First-principles data

C16H6O10Ti2 (I4122) | r²SCAN+rVV10 | hole mass (along c): 47 m_e
AgKRbBr$_3$ (#11) | r²SCAN+rVV10 | hole mass (along b): 1.7 m_e | hole mass (along [101]): 6.1 m_e | hole mass (at 3° from [10−1]): 47 m_e